DFT results

When ordered Al$_{0.5}$Ga$_{0.5}$As (Cm) is calculated with RPBE+D3 (remark: doubtful: it includes the strain energy of another functional's geometry), the ΔE relative to the Cm configuration is -0.486 meV atom⁻¹. When CaMg$_{4}$Ta (P-6m2) is calculated with PBE, the calculated electronic band gap is 0.0 eV. When Hf$_{5}$CN$_{4}$ (R-3m) (-1% axial strain in the [0001] direction) is calculated with SevenNet-l3i5 (machine-learned potential), the atomic volume is 12 Å3/atom. We ran PET-OMat-S (machine-learned potential) on InGaAlP$_{3}$ (Pmm2) and found that its atomic volume is 23 Å3/atom. We ran PBE on Ag$_{6}$STeI$_{2}$ (C2) (-0.75% axial strain in the [001] direction) and found that its a is 7.174 Å, its lattice parameter b is 7.394 Å, its unit-cell edge length c is 10.13 Å, its D$_{calc}$ is 6.555 g/cm^3, its average nearest-neighbour interatomic distance is 2.688 Å and its shortest Ag nearest-neighbour distance is 2.539 Å. We ran PBEsol on ordered Al$_{0.5}$In$_{1.5}$SbBi (Fmm2) (+2% strain along [010], no Poisson relaxation) and found that its calculated electronic band gap is 0.0 eV. We ran r2SCAN on ordered Sn$_{0.125}$Ge$_{0.875}$ (Amm2) and found that its atomic volume is 24 Å3/atom. When Cs$_{2}$AgInI$_{6}$ (Fm-3m) is calculated with SevenNet-0+D3(BJ) (machine-learned potential), the atomic volume is 41 Å3/atom. We ran EAM (force field) on Fe2NiCu2 (Immm) and found that its arithmetic mean of the Voigt and Reuss shear moduli is 42.41 GPa, its aggregate Young's modulus Y (VRH) is 115.2 GPa, its ν$_{H}$ is 0.357, its v$_{L}$ (polycrystal) is 4.753 km s⁻¹, its polycrystalline transverse sound velocity is 2.238 km s⁻¹ and its Debye temperature derived from elastic moduli is 330.6 K. When ordered PtS$_{0.5}$Se$_{1.5}$ (Cm) is calculated with LDA, the DOS near E$_{F}$ (about ±0.2 eV) is 0.210 states/eV per atom. We ran PBEsol on MnVAsSb (P3m1) (at 4 GPa) and found that its a is 3.574 Å, its unit-cell edge length c is 5.930 Å, its D$_{calc}$ is 7.660 g/cm^3, its average nearest-neighbour interatomic distance is 2.486 Å, its shortest Sb nearest-neighbour distance is 2.586 Å and its maximum distance from Sb to its first-shell neighbors is 2.662 Å. We ran r2SCAN on Fe$_{2}$OSe (Cmmm) (+2% biaxial strain parallel to (001)) and found that its total magnetic moment per atom is 0.0 Bohr magnetons per atom.